DFT results

TiPdAl in P-62m, No. 189
functional: DFT-r2SCAN
phonon-limited basal-plane resistivity at 300 K: 236.5 μΩ·cm
ρ_ph(300 K) along c: 34.53 μΩ·cm
λ_ep: 0.445
electronic mean free path at T = 300 K: 3.138 nm

Mg3Rh4Al in P4/mmm
functional: DFT-r2SCAN
phonon-limited basal-plane resistivity at 300 K: 4.259 μΩ·cm
ρ_ph(300 K) along c: 6.221 μΩ·cm
λ_ep: 0.165
electronic mean free path at T = 300 K: 21.14 nm

Ta2ZrV2N5 in P3m1, on the lattice of Ta2NbV2N5
functional: DFT-r2SCAN
phonon-limited basal-plane resistivity at 300 K: 21.17 μΩ·cm
ρ_ph(300 K) along c: 162.5 μΩ·cm
λ_ep: 0.302
electronic mean free path at T = 300 K: 15.35 nm

SrYAg2 in P4/mmm, No. 123, cell parameters taken from SrCaAg2
functional: DFT-r2SCAN
phonon-limited basal-plane resistivity at 300 K: 21.50 μΩ·cm
ρ_ph(300 K) along c: 25.22 μΩ·cm
λ_ep: 0.440
electronic mean free path at T = 300 K: 5.963 nm

HfTaAg in P4/nmm, No. 129
functional: DFT-PBEsol
phonon-limited basal-plane resistivity at 300 K: 21.39 μΩ·cm
ρ_ph(300 K) along c: 39.28 μΩ·cm
λ_ep: 0.539
electronic mean free path at T = 300 K: 4.456 nm

Zr3Cu2AuAl3 in P-62m, No. 189
functional: DFT-r2SCAN
remark: doubtful
phonon-limited basal-plane resistivity at 300 K: 170.7 μΩ·cm
ρ_ph(300 K) along c: 82.52 μΩ·cm
λ_ep: 0.304
electronic mean free path at T = 300 K: 5.319 nm

Y2Zn2Te in P-6m2, No. 187
functional: DFT-r2SCAN
phonon-limited basal-plane resistivity at 300 K: 53.60 μΩ·cm
ρ_ph(300 K) along c: 151.1 μΩ·cm
λ_ep: 0.434
electronic mean free path at T = 300 K: 4.245 nm

Zr2VZn in P4/mmm
functional: DFT-PBEsol
remark: doubtful
phonon-limited basal-plane resistivity at 300 K: 59.02 μΩ·cm
ρ_ph(300 K) along c: 86.65 μΩ·cm
λ_ep: 1.164
electronic mean free path at T = 300 K: 1.468 nm

NiCu2 in I4/mmm, No. 139
functional: DFT-r2SCAN
phonon-limited basal-plane resistivity at 300 K: 2.914 μΩ·cm
ρ_ph(300 K) along c: 3.008 μΩ·cm
λ_ep: 0.145
electronic mean free path at T = 300 K: 25.86 nm

Y2ZrN3 in P-3m1, No. 164
functional: DFT-r2SCAN
phonon-limited basal-plane resistivity at 300 K: 17.91 μΩ·cm
ρ_ph(300 K) along c: 32.70 μΩ·cm
λ_ep: 0.407
electronic mean free path at T = 300 K: 8.884 nm

Zr5Ag in P4/mmm
functional: DFT-r2SCAN
phonon-limited basal-plane resistivity at 300 K: 61.25 μΩ·cm
ρ_ph(300 K) along c: 116.9 μΩ·cm
λ_ep: 0.913
electronic mean free path at T = 300 K: 2.171 nm

MgNiP in P4/nmm, No. 129
functional: DFT-r2SCAN
phonon-limited basal-plane resistivity at 300 K: 24.52 μΩ·cm
ρ_ph(300 K) along c: 32.43 μΩ·cm
λ_ep: 0.372
electronic mean free path at T = 300 K: 5.604 nm

Hf2NiAl3 in R-3m, No. 166
functional: DFT-r2SCAN
phonon-limited basal-plane resistivity at 300 K: 33.35 μΩ·cm
ρ_ph(300 K) along c: 21.06 μΩ·cm
λ_ep: 0.341
electronic mean free path at T = 300 K: 5.404 nm

YNb3Al8 in R3m
functional: DFT-r2SCAN
phonon-limited basal-plane resistivity at 300 K: 56.51 μΩ·cm
ρ_ph(300 K) along c: 75.53 μΩ·cm
λ_ep: 0.492
electronic mean free path at T = 300 K: 4.430 nm

Ca2Mg3Pd in R-3m, No. 166
functional: DFT-r2SCAN
phonon-limited basal-plane resistivity at 300 K: 13.67 μΩ·cm
ρ_ph(300 K) along c: 13.76 μΩ·cm
λ_ep: 0.277
electronic mean free path at T = 300 K: 11.06 nm

IrRh2 in I4/mmm, No. 139
functional: DFT-PBEsol
phonon-limited basal-plane resistivity at 300 K: 4.834 μΩ·cm
ρ_ph(300 K) along c: 5.854 μΩ·cm
λ_ep: 0.372
electronic mean free path at T = 300 K: 8.344 nm